HSE06 gives C on O's site near the interface of amorphous SiO2 on amorphous InGaZnO4 (1.2 Å into the amorphous SiO2 from interface 1) (remark: one site in one model; one charge is only metastable; includes a wider rearrangement of the stack; this method missed its lab check) an E$_{t}$ − E$_{v}$ (+2/+1), a-InGaZnO$_{4}$ of 4.35 eV and an E$_{t}$ − E$_{v}$ (+2/-1), a-InGaZnO$_{4}$ of 3.09 eV. HISS predicts that Mg replacing Al near the interface of an amorphous Al$_{2}$O$_{3}$ layer on amorphous InGaZnO$_{4}$ (at a depth of 0.5 Å in amorphous Al$_{2}$O$_{3}$ from interface 2, 4-fold coordinated by O) (remark: one site in one model; a metastable level in HSE06; involves a charge at which the stack's own anions bond to each other; not converged with the cell's size; the same calculation in HSE06 missed its lab check) has an E$_{t}$ − E$_{v}$ (+1/0), a-InGaZnO$_{4}$ of 1.81 eV.